DFT results

compound, space group, system, functional, remark, result
InGaZnO4, P2/m, "interstitial H, Ga and Zn ordered in rows, charge +1", r2SCAN, such values missed their lab check, "initial-state O 1s binding-energy shift from the perfect crystal (one atom 1.0 Å from the defect's centre) 1.72 eV; initial-state O 1s binding-energy shift from the perfect crystal (mean over 2 atoms 2.1 Å from the defect's centre) 0.33 eV; initial-state O 1s binding-energy shift from the perfect crystal (one atom 2.2 Å from the defect's centre) 0.26 eV; initial-state O 1s binding-energy shift from the perfect crystal (mean over 2 atoms 3.5 Å from the defect's centre) 0.35 eV; initial-state O 1s binding-energy shift from the perfect crystal (mean over 4 atoms 3.6 Å from the defect's centre, the 3rd highest in value of 3 sorts there) 0.39 eV; initial-state O 1s binding-energy shift from the perfect crystal (mean over 2 atoms 3.6 Å from the defect's centre, the 2nd highest in value of 3 sorts there) 0.65 eV"
bixbyite In2O3, No. 206, "point defect Li(In), charge 0, on the In site with 6 O at 2.13 to 2.23 Å", r2SCAN, such values missed their lab check, "initial-state O 1s binding-energy shift from the perfect crystal (mean over 2 atoms 2.1 Å from the defect's centre, the lower in value of 2 sorts there) -0.43 eV; initial-state O 1s binding-energy shift from the perfect crystal (mean over 2 atoms 2.1 Å from the defect's centre, the higher in value of 2 sorts there) 1.61 eV; initial-state O 1s binding-energy shift from the perfect crystal (mean over 2 atoms 2.2 Å from the defect's centre) -0.77 eV; initial-state O 1s binding-energy shift from the perfect crystal (mean over 2 atoms 3.7 Å from the defect's centre) -0.18 eV; initial-state O 1s binding-energy shift from the perfect crystal (mean over 2 atoms 4.2 Å from the defect's centre) 0.37 eV"
ordered Hf0.5Zr0.5O2, No. 7, "point defect N(O), polar orthorhombic phase, Hf and Zr in alternate (001) planes, charge +1, on the O site with 2 Hf at 2.04 to 2.13 Å and 1 Zr at 2.17 Å", r2SCAN, such values missed their lab check, "initial-state O 1s binding-energy shift from the perfect crystal (one atom 3.1 Å from the defect's centre, the higher in value of 2 sorts there) 0.14 eV; initial-state O 1s binding-energy shift from the perfect crystal (one atom 3.2 Å from the defect's centre) 0.20 eV; initial-state O 1s binding-energy shift from the perfect crystal (one atom 3.3 Å from the defect's centre) 0.31 eV; initial-state O 1s binding-energy shift from the perfect crystal (one atom 3.7 Å from the defect's centre) 0.23 eV; initial-state O 1s binding-energy shift from the perfect crystal (mean over 2 atoms 4.0 Å from the defect's centre) 0.29 eV; initial-state O 1s binding-energy shift from the perfect crystal (one atom 4.3 Å from the defect's centre) 0.29 eV"
β-Ga2O3, No. 12, "(S(O) + V(O)) complex, charge +2, on the O site with 4 Ga at 1.87 to 2.07 Å and the O site with 3 Ga at 1.84 to 1.94 Å", r2SCAN, such values missed their lab check, "initial-state O 1s binding-energy shift from the perfect crystal (one atom 3.5 Å from the defect's centre, the highest in value of 3 sorts there) 1.05 eV; initial-state O 1s binding-energy shift from the perfect crystal (one atom 4.1 Å from the defect's centre) 0.75 eV; initial-state O 1s binding-energy shift from the perfect crystal (one atom 4.9 Å from the defect's centre) 1.28 eV"
rutile SnO2, No. 136, "point defect Sb(Sn), charge +1", r2SCAN, such values missed their lab check, "initial-state O 1s binding-energy shift from the perfect crystal (mean over 2 atoms 2.0 Å from the defect's centre, the lower in value of 2 sorts there) 0.75 eV; initial-state O 1s binding-energy shift from the perfect crystal (mean over 4 atoms 2.0 Å from the defect's centre, the higher in value of 2 sorts there) 0.82 eV; initial-state O 1s binding-energy shift from the perfect crystal (mean over 4 atoms 3.6 Å from the defect's centre) 0.32 eV"
low quartz (SiO2), -, "(B(Si) + P(Si)) complex, charge 0", r2SCAN, such values missed their lab check, "initial-state O 1s binding-energy shift from the perfect crystal (one atom 3.0 Å from the defect's centre) 0.85 eV; initial-state Si 2p binding-energy shift from the perfect crystal (one atom 3.2 Å from the defect's centre) -0.13 eV; initial-state Si 2p binding-energy shift from the perfect crystal (one atom 3.5 Å from the defect's centre) -0.11 eV; initial-state Si 2p binding-energy shift from the perfect crystal (one atom 3.6 Å from the defect's centre) 0.36 eV; initial-state Si 2p binding-energy shift from the perfect crystal (one atom 3.9 Å from the defect's centre, the lower in value of 2 sorts there) -0.10 eV; initial-state Si 2p binding-energy shift from the perfect crystal (one atom 3.9 Å from the defect's centre, the higher in value of 2 sorts there) 0.42 eV"
monoclinic HfO2, No. 14, "(Si(Hf) + Si(Hf)) complex, charge 0", r2SCAN, such values missed their lab check, initial-state O 1s binding-energy shift from the perfect crystal (one atom 4.5 Å from the defect's centre) -0.65 eV
monoclinic ZrO2, -, "point defect Pb(Zr), charge -2", r2SCAN, such values missed their lab check, "initial-state O 1s binding-energy shift from the perfect crystal (one atom 2.3 Å from the defect's centre, the lower in value of 2 sorts there) -0.70 eV; initial-state O 1s binding-energy shift from the perfect crystal (one atom 2.3 Å from the defect's centre, the higher in value of 2 sorts there) -0.57 eV; initial-state O 1s binding-energy shift from the perfect crystal (mean over 2 atoms 2.4 Å from the defect's centre) -0.59 eV; initial-state O 1s binding-energy shift from the perfect crystal (one atom 2.5 Å from the defect's centre, the lower in value of 2 sorts there) -0.72 eV; initial-state O 1s binding-energy shift from the perfect crystal (one atom 2.5 Å from the defect's centre, the higher in value of 2 sorts there) -0.52 eV; initial-state O 1s binding-energy shift from the perfect crystal (one atom 2.6 Å from the defect's centre) -0.73 eV"
rutile TiO2, -, "point defect Ga(Ti), charge -1", r2SCAN, such values missed their lab check, "initial-state O 1s binding-energy shift from the perfect crystal (mean over 4 atoms 2.0 Å from the defect's centre, the lower in value of 2 sorts there) -0.14 eV; initial-state O 1s binding-energy shift from the perfect crystal (mean over 2 atoms 2.0 Å from the defect's centre, the higher in value of 2 sorts there) -0.01 eV; initial-state O 1s binding-energy shift from the perfect crystal (mean over 4 atoms 3.5 Å from the defect's centre) -0.02 eV"
corundum (Al2O3), -, "(Cl(O) + F(O)) complex, charge 0", r2SCAN, such values missed their lab check, "initial-state O 1s binding-energy shift from the perfect crystal (one atom 3.3 Å from the defect's centre, the higher in value of 2 sorts there) -0.03 eV; initial-state O 1s binding-energy shift from the perfect crystal (one atom 3.6 Å from the defect's centre, the lower in value of 2 sorts there) -0.54 eV; initial-state O 1s binding-energy shift from the perfect crystal (one atom 3.6 Å from the defect's centre, the higher in value of 2 sorts there) 0.21 eV; initial-state O 1s binding-energy shift from the perfect crystal (one atom 5.5 Å from the defect's centre) 0.38 eV"
wurtzite ZnO, -, "point defect Ga(Zn), charge +1", r2SCAN, such values missed their lab check, initial-state O 1s binding-energy shift from the perfect crystal (mean over 4 atoms 1.9 Å from the defect's centre) 1.00 eV; initial-state O 1s binding-energy shift from the perfect crystal (one atom 3.2 Å from the defect's centre) 0.45 eV